Crystal; Theory; Remark; Minimum energy thermochemically required for the reaction at 0 K [eV]
the gas-phase dissociative electron attachment e⁻ + CuClBr → CuCl + Br⁻; PBE0-D3(BJ)//ωB97X-D3(BJ); "not checked against measurements; the double hybrid and the other functionals disagree"; -0.93
gas-phase DEA pathway of RuBr2(CO)2 with RuBr2(CO)⁻ as the ionic fragment and CO as the neutral fragment; CCSD(T)//ωB97X-D3(BJ); not checked against measurements; -1.67
the gas-phase dissociative electron attachment e⁻ + MgBr(NH2) → Mg(NH2)⁻ + Br; CCSD(T)//ωB97X-D3(BJ); not checked against measurements; 3.14
gas-phase dissociative ionization e⁻ + WCp2H → WCp2⁺ + H + 2 e⁻; PBE0-D3(BJ)//ωB97X-D3(BJ); not checked against measurements; 8.71
gas-phase ion-pair formation e⁻ + AlMe2(OAc) → AlMe(OAc)⁺ + CH3⁻ + e⁻; ωB97M-V//ωB97X-D3(BJ); not checked against measurements; 9.58
the gas-phase dissociative electron attachment e⁻ + HfCl(OH)2 → HfCl(OH)⁻ + OH; CCSD(T)//ωB97X-D3(BJ); not checked against measurements; 4.73
the gas-phase dissociative electron attachment e⁻ + AlCl3(PMe3) → AlCl2(PMe3)⁻ + Cl; ωB97M-V//ωB97X-D3(BJ); not checked against measurements; 3.92
gas-phase DEA reaction CoOI + e⁻ → CoI + O⁻; r2SCAN-D4//ωB97X-D3(BJ); not checked against measurements; 3.24